Computed values

compound; space group; functional; result
C28H24N2O4S4; P-1; r2SCAN+D3(BJ); "a-axis length 4.725 angstrom; lattice constant b 11.02 angstrom; length of lattice vector c 12.61 angstrom; crystallographic density D_x 1.546 g/cc; average nearest-neighbor distance 1.202 angstrom; shortest H–neighbor distance in the first coordination shell 1.079 angstrom"
FePt3Co12; P4/mmm, No. 123; DFT (PBEsol); "crystallographic density D_x 12.24 g/cc; average nearest-neighbor distance 2.504 angstrom; a-axis length 3.577 angstrom; length of lattice vector c 14.30 angstrom; mean distance d_avg of the 12 nearest atoms from the Co site 2.529 angstrom"